Computed values

HSE06 gives Co2MgCl6 (C2/m) a theoretical smallest valence-to-conduction band separation at the same k-point of 4.51 eV.

r2SCAN gives ZrBa3S5 (I4/mcm) an electronic band gap at the r2SCAN level without SOC of 1.84 eV.

r²SCAN+rVV10 predicts that HfAgKTe3 (P21/m) has a V_zz at the Hf nucleus of -10.1 ×10²¹ V/m², an asymmetry parameter of the electric field gradient at Hf of 0.21, a magnitude of the Hf quadrupole coupling constant of 822 MHz and a position of the highest-frequency peak in the hafnium NQR spectrum of 175 MHz.

r2SCAN predicts that Ni2RaS4 (P21/m) has a formation energy from the elements of -0.96 eV atom⁻¹.

r²SCAN shifted to the HSE06 gap predicts that CsTlB2H8 (R-3m) has a photon energy hν at the 1 per micron onset of direct absorption of 5.74 eV, a theoretical onset–gap separation (E_onset − E_gap) of 0.10 eV, a photon energy hν at the 10 per micron onset of direct absorption of 5.91 eV, a direct contribution to the absorption coefficient at 589 nm of 0.00 per μm and a limiting efficiency of a 0.5-micrometre-thick solar cell based on the direct absorption spectrum of 0.0 %.

r2SCAN predicts that Ru3MgSr4O12 (Im-3m) has a magnetic moment of 0.00 μB/atom.

r2SCAN predicts that ZnIr2Ca3 (R-3c) has an electronic density of states N(E_F) with SO coupling of 0.40 per eV per atom and a spin-orbit-corrected cohesive energy E_coh of 3.76 eV atom⁻¹.

r2SCAN gives La5Ge2As (I4/mcm) a single-crystal elastic constant C11 of 90.4 GPa, a single-crystal elastic constant C12 of 22.9 GPa, a single-crystal elastic constant C13 of 30.6 GPa, a single-crystal elastic constant C33 of 58.6 GPa, a single-crystal elastic constant C44 of 27.9 GPa and a single-crystal elastic constant C66 of 25.0 GPa.

r²SCAN+U predicts that MnNi3Y4O12 (P-1) has a formation energy from the elements of -2.69 eV atom⁻¹.

r²SCAN+U+rVV10 gives SnTiGaCl6 (C2) a V_zz at the Ga nucleus of 1.42 ×10²¹ V/m², an asymmetry parameter of the electric field gradient at Ga of 0.51, a magnitude of the Ga quadrupole coupling constant of 5.89 MHz, a position of the highest-frequency peak in the gallium NQR spectrum of 3.07 MHz, a V_zz at the Ti nucleus of 5.05 ×10²¹ V/m² and an asymmetry parameter of the electric field gradient at Ti of 0.01.

r2SCAN gives Sc6GeTe3S2 (C2/m) an optical reflectivity R at 450 nm of 31 %, an optical reflectivity R at 550 nm of 35 %, an optical reflectivity R at 633 nm of 39 % and an optical reflectivity R at 650 nm of 40 %.

r2SCAN gives BiPt2O4 (I41/a) an imaginary dielectric function ε_2 (interband only) at 3 eV of 2.8 and an imaginary dielectric function ε_2 (interband only) at 5 eV of 6.1.

r2SCAN predicts that Sn2InPtBa (Imm2) has a bulk modulus of 65 GPa.

r2SCAN predicts that the 193Ir Mössbauer spectrum of IrNb2Ti (P42/mmc) has an iridium isomer shift referenced to metallic iridium of 1.75 mm/s.

r2SCAN gives Nd2Ir7 (R-3m) an imaginary dielectric function ε_2 (interband only) at 3 eV of 17 and an imaginary dielectric function ε_2 (interband only) at 5 eV of 8.4.

r²SCAN+rVV10 gives Sn3AgTe4 (I4/mmm) an average Bader charge of Ag of 0.23 e, an average Bader charge of Sn of 0.71 e and an average Bader charge of Te of -0.59 e.